## Al(CH3)2Cl adsorbed on Al/Ni-terminated NiAl(110) precovered with 3.0 (EtCp) per nm², 1.64 nm² cell
optB88-vdW//rev-vdW-DF2 results
remark: the same calculation in rev-vdW-DF2 missed its lab check on clean surfaces; it may split as it lands
adsorption energy (negative if bound): -1.05 eV

## Ta2N (P-3m1), free-standing 1.78 nm thick (10-10) film, 20 atomic layers, both faces Ta-terminated and cut 0.89 Å above the next Ta layer, 300 K, current along [1-210]
r2SCAN meta-GGA results
remark: not checked against measurements; magnetic here, unlike the bulk, perhaps spuriously; functionals differ widely on its moments
ballistic conductance per width: 10.8 G₀/nm
ballistic conductance per cross-sectional area: 0.473 ×10¹⁵ S/m²
ratio to the bulk's ballistic conductance per area: 0.672
ratio to the bulk's conductivity (at the same constant relaxation time): 0.355
share of the ballistic conductance in the better-conducting spin channel: 50 %

## H2O2 adsorbed on Rh(111) precovered with 1.3 hfac per nm², 1.57 nm² cell, hfac: hexafluoroacetylacetonate
rev-vdW-DF2 results
remark: an adsorbed state may be short-lived
net Bader charge on the adsorbate: 0.07 e
work function change on adsorption: -0.25 eV
highest harmonic wavenumber of the adsorbate: 3585 cm-1

## Sn diffusion along the coincidence interface between Cu (111) and Ti (0001), 4:3 interface supercell, azimuthal rotation 30°, misfit strain of -0.6% and -0.6% taken up by Ti
DFT (PBEsol) results
remark: the same calculation in r2SCAN missed its lab check; an idealized interface; may depend on the cell's width
migration barrier of the pair of substitutional Sn and a vacancy on Cu sites (along [-101]): 0.89 eV
migration barrier of the pair of substitutional Sn and a vacancy on Cu sites (along [1-21]): 0.89 eV

## Ti5Si3 (P63/mcm, No. 193), V_Ti–He complex, lowest-energy Ti site, He coordinated by 8 Ti and 6 Si
r2SCAN meta-GGA results
Bader charge of He: -0.11 e
Bader volume of He: 5.3 Å³

## LiTaO3 (R3c), LiNbO3-type structure, in biaxial tension in (11-20), equal strains in the plane, free along its normal
r2SCAN meta-GGA results
remark: past the first instability in r2SCAN
strain normal to the plane (at 16.5% biaxial strain): -8.4 %
strain normal to the plane (at 17% biaxial strain): -8.7 %
strain normal to the plane (at 18% biaxial strain): -9.4 %

## ZnO, In-Cu pair (In_{Zn}–Cu_{Zn}), charge +1, spin 1/2, about C1 symmetry, nucleus: O with 1 Cu at 1.91 Å and 3 Zn at 1.96 to 1.99 Å, 1.91 Å from the atom with the most spin
HSE06 hybrid DFT results
principal ¹⁷O hyperfine value (smallest in size): -2.35 MHz
principal ¹⁷O hyperfine value (middle in size): -3.08 MHz
principal ¹⁷O hyperfine value (largest in size): -30.8 MHz
core-polarization part of the isotropic ¹⁷O hyperfine coupling: 7.17 MHz

## pristine tetragonal W2N (001), isostructural with β-Mo2N, ordered monolayer of the thiol C4H10S (R-SH → RS* + ½ H2, R = butyl), packing density 3.64 molecules/nm², 2 per supercell
optB88-vdW on rev-vdW-DF2 geometries results
remark: not checked against measurements; noisy by about 0.05 eV
work function of the uncoated surface: 4.23 eV